DFT results

Formula & Space group & Method & Result & measured \\
\hline
ZrHfBrCl5 & No. 8 & rev-vdW-DF2 & density 4.118 g/cm³; mean distance to the nearest neighbour 2.536 Å; lattice constant a 6.479 Å; lattice constant b 10.92 Å; lattice constant c 6.004 Å; β of the conventional cell 90.24 ° & - \\
Au4ZnCd3 & R-3m & PBEsol & density 13.99 g/cm³; mean distance to the nearest neighbour 2.872 Å; lattice constant a 5.955 Å; lattice constant c 13.80 Å; mean distance from Cd to its 12 nearest neighbours 2.925 Å; mean distance from Zn to its 12 nearest neighbours 2.925 Å & - \\
ordered Al0.5Ga0.5Sb & No. 8 & PBEsol & density 4.882 g/cm³; mean distance to the nearest neighbour 2.652 Å; lattice constant a 14.26 Å; lattice constant b 8.657 Å; lattice constant c 10.35 Å; β of the conventional cell 133.5 ° & - \\
YAlO3 & No. 167 & LDA & density 5.554 g/cm³; mean distance to the nearest neighbour 1.940 Å; lattice constant a 5.217 Å; lattice constant c 12.47 Å; mean distance from Y to its 12 nearest neighbours 2.602 Å & YAlO3 (perovskite, Pnma): density = 5.35 g/cm³ (from unit-cell volume) \\
ScInGaAlN4 & No. 6 & PBE & density 4.954 g/cm³; mean distance to the nearest neighbour 1.976 Å; lattice constant a 5.302 Å; lattice constant b 3.344 Å; lattice constant c 5.909 Å; β of the conventional cell 90.35 ° & - \\
Y3In3AlGaN8 & No. 8 & LDA & density 7.058 g/cm³; mean distance to the nearest neighbour 2.225 Å; lattice constant a 21.06 Å; lattice constant b 3.256 Å; lattice constant c 5.652 Å; β of the conventional cell 95.33 ° & - \\
Ca2Pd3AuSi4 & C222 & PBEsol & density 6.752 g/cm³; mean distance to the nearest neighbour 2.565 Å; lattice constant a 5.963 Å; lattice constant b 9.826 Å; lattice constant c 5.950 Å; mean distance from Pd to its 4 nearest neighbours 2.447 Å & - \\
PbMg5TeSSe4 & No. 8 & r2SCAN & density 3.887 g/cm³; mean distance to the nearest neighbour 2.592 Å; lattice constant a 18.73 Å; lattice constant b 4.267 Å; lattice constant c 8.833 Å; β of the conventional cell 103.2 ° & - \\
HfZrSn2O8 & No. 16 & PBE & density 7.623 g/cm³; mean distance to the nearest neighbour 2.044 Å; lattice constant a 5.080 Å; lattice constant b 5.164 Å; lattice constant c 5.275 Å; mean distance from Zr to its 4 nearest neighbours 2.170 Å & - \\
TiSiN2O & No. 9 & PBEsol & density 2.823 g/cm³; mean distance to the nearest neighbour 1.711 Å; lattice constant a 9.552 Å; lattice constant b 5.807 Å; lattice constant c 5.089 Å; β of the conventional cell 90.11 ° & - \\
CrFeNi4S8 & No. 216 & PBEsol & density 4.932 g/cm³; mean distance to the nearest neighbour 2.153 Å; lattice constant a 9.309 Å; mean distance from Fe to its 4 nearest neighbours 2.101 Å; mean distance from Cr to its 4 nearest neighbours 2.106 Å & - \\
CoCdSb4 & No. 14 & PBE & density 7.457 g/cm³; mean distance to the nearest neighbour 2.596 Å; lattice constant a 6.742 Å; lattice constant b 6.610 Å; lattice constant c 6.580 Å; β of the conventional cell 90.15 ° & - \\
antiperovskite La3AlC & - & PBE & density 5.374 g/cm³; mean distance to the nearest neighbour 2.817 Å; lattice constant a 5.202 Å; mean distance from La to its 2 nearest neighbours 2.601 Å & - \\
GeSnO2 & Cm & PBEsol & density 6.039 g/cm³; mean distance to the nearest neighbour 2.114 Å; mean distance from Ge to its 4 nearest neighbours 2.084 Å & - \\
ZnCd5S6 & No. 157 & PBE & density 4.535 g/cm³; mean distance to the nearest neighbour 2.481 Å; lattice constant a 7.168 Å; lattice constant c 6.745 Å; mean distance from Cd to its 4 nearest neighbours 2.567 Å; mean distance from Zn to its 4 nearest neighbours 2.377 Å & - \\
Ga4ScAlAs6 & No. 8 & PBE & density 4.495 g/cm³; mean distance to the nearest neighbour 2.498 Å; lattice constant a 15.25 Å; lattice constant b 4.090 Å; lattice constant c 9.841 Å; β of the conventional cell 105.6 ° & - \\